Simulation summary

HSE06-D3(BJ)//r²SCAN+rVV10 run on α-quartz SiO2(0001) with 9.7 geminal silanols per nm², etch step (*O)2SiF2 + NH3(g) → (*O)SiF2(NH2) + *OH (NH3 breaking the Si-O back bond), 1.44 nm² cell (remark: not checked against measurements) finished: energy change on adsorption of the intact reactant (negative if bound) = -0.78 eV, ΔE_rxn from isolated reactants to product = 0.57 eV, reaction energy ΔE at the best site identified (product minus isolated reactants) = 0.06 eV
r²SCAN+rVV10 run on 2×1-reconstructed Si(100) with each dimer atom terminated by one H, reaction Si-H* + SiMe3Cl → Si-SiMe3* + HCl (ligand exchange on a hydrogen-ended surface), lateral cell area of 1.18 nm² (remark: not checked against measurements) finished: energy of adsorption before reaction, with negative values for bound states = -0.29 eV, energy of reaction between isolated reactants and isolated products = 0.84 eV, reaction energy excluding product desorption (separated reactants to adsorbed products) = 0.83 eV, ΔE_des of the gaseous product = 0.02 eV
HSE06-D3(BJ)//r²SCAN+rVV10 run on (111) face of germanium capped with chlorine atoms, reaction SiH2(g) + Cl* → SiH2Cl* (insertion in a surface bond) at a surface Ge atom, lateral cell area of 1.25 nm² (remark: not checked against measurements; a structure isn't fully relaxed) finished: energy of adsorption before reaction, with negative values for bound states = -0.45 eV
ωB97M-V//r²SCAN+rVV10 with a CCSD(T) cluster correction run on β-phase Si₃N₄(101̄0) with surface group densities of 4.5 nm⁻² (NH₂) and 4.5 nm⁻² (NH), reaction NH2* + HCOOH → O2CH* + NH3 (surface group's replacement), lateral cell area of 1.32 nm² (remark: not checked against measurements) finished: energy of adsorption before reaction, with negative values for bound states = -0.79 eV, energy of reaction between isolated reactants and isolated products = -0.60 eV, reaction energy excluding product desorption (separated reactants to adsorbed products) = -0.96 eV, ΔE_des of the gaseous product = 0.36 eV
r²SCAN+rVV10 run on Si0.5Ge0.5(100)-(2×1), with one Cl on each dimer atom, etch step (*Si)SiCl3 + HCl(g) → *SiH + SiCl4(g) (HCl breaking the last Si-Si back bond; once the site has reacted with 2 Cl2), 1.22 nm² cell (remark: not checked against measurements; includes the strain of a crowded layer; one random arrangement of the alloy) finished: energy of adsorption before the reaction step (negative if bound) = -0.21 eV